{"formula": "strontium dihydride (SrH2)", "sg": "Fm-3m, no. 225", "case": "(111) surface, 10.2 Å thick", "xc": "GGA-PBE", "film thickness measured between the outermost atomic centers [angstrom]": 8.393, "shortest nearest-neighbor distance [angstrom]": 2.508}
{"formula": "ordered Ge0.5Sn0.5S0.5Se0.5", "sg": "R3m, no. 160", "case": "(11-20) surface, 6.0 Å thick", "xc": "GGA-PBEsol", "γ_surf [J/m^2]": 0.42}
{"formula": "NiFe", "sg": "Pmma, no. 51", "case": "(001) surface, 17.2 Å thick", "xc": "GGA-PBEsol", "total magnetic moment per atom [Bohr magnetons per atom]": 1.62}
{"formula": "Sn2S3Se", "sg": "Cm", "case": "sheet, 2 layers", "xc": "rev-vdW-DF2", "calculated E_g [eV]": 0.92}